Simulation summary

Within r2SCAN+D4, NbTeSe (space group #156) (non-spin-polarized) is found to have a volumetric mass density of 6.69 g/cc and a density of states at the Fermi level of 0.724 per eV per atom.
Within r2SCAN+rVV10, Cd2GaBi5 intermetallic (space group #8) is found to have a heat of formation of 0.1 eV atom⁻¹.
Within derived from HSE06, and from the study of self-trapping (r2SCAN, with the carrier's self-interaction removed), with any spin-orbit correction, schafarzikite-type MgSb2O4 is found to have a theoretical band gap (including any spin-orbit correction) minus the self-trapped hole level depth of 2.47 eV.
Within DFT-HSE06, Sn7NiGe16O48 (space group #5) is found to have a theoretical energy band gap of 2.5 eV.
Within G0W0 from r2SCAN, Sr3Al2O6 (tristrontium aluminate) (space group #139) is found to have a theoretical electronic energy gap E_g in the G0W0 approximation of 4.57 eV. In the lab, Sr3Al2O6 (Pa-3) shows a band gap of 6.3 eV.
ordered Cd0.5Zn0.5Te0.25Se0.75 (space group #5) was studied in DFT-HSE06, where its theoretical direct band gap equals 1.78 eV.
Within r2SCAN+rVV10, strontium aluminum phosphide (Sr3Al2P4) (space group #15) is found to have a magnetic moment per atom of 0.0 Bohr magnetons per atom.
Within DFT-r2SCAN, TaRuPd2 intermetallic (space group #123) is found to have a G-modulus of 122 GPa and an elastic modulus (E) of 314 GPa.
Within the study of adsorption in BEEF-vdW (on RPBE's structures), the (010) surface of Y2Ni3In5 intermetallic (space group #36) is found to have a BEEF-vdW ensemble uncertainty in the H adsorption energy of 0.09 eV, a σ(E_ads) of CO from the BEEF-vdW ensemble of 0.11 eV and a Bayesian error estimate (BEEF-vdW) for the difference in hydrogen and CO adsorption energies of 0.15 eV.
BiFeO3 (bismuth ferrite) (space group #148) was studied in r2SCAN+U, where its G-modulus equals 25 GPa and its elastic modulus (E) equals 60 GPa.
Within DFT-r2SCAN, the (0001) surface of strontium gallium oxide (Sr3Ga2O6) (space group #161) (remark: may be polar) is found to have a surface energy of 1.0 J/m².
Within DFT-r2SCAN, ordered Ba0.5Sr0.5TiO3 (space group #225) is found to have a theoretical energy band gap of 2.2 eV. Experimentally, Ba0.5Sr0.5TiO3 (alloy, Pm-3m) has an optical gap of 3.05 eV (film, spin-coated at 5500 rpm on Si, annealed at 850 C, Tauc plot from reflectance).